Computed values

## boundary in a bicrystal of WC-type TaN twinned on (336̄4)
r²SCAN results
remark: not checked against measurements; a lower structure may exist
grain-boundary energy γGB: 3.595 J/m²

## the Σ27 (115)[1-10] symmetric tilt grain boundary in bcc Ta
RPBE results
remark: the same calculation in r2SCAN missed its lab check; may depend on the cell's size
grain-boundary energy, γGB: 1.379 J/m²